r2SCAN+rVV10 gives a surface Ir atom (bonded to 9 Ir, and to Si of the adsorbate; 0.1 Å above the adsorbate-free surface's top heavy atom; one of 2 alike) beside intact adsorbed SiCl2 on adsorbate-free Ir (111) facet (coverage = 0.98/nm2) (remark: at best metastable, as a reacted form is lower) a shortest bond length Ir-Ir of 2.65 Å, a longest bond length Ir-Ir of 2.84 Å and a bond length Ir-Si (to the adsorbate) of 2.30 Å.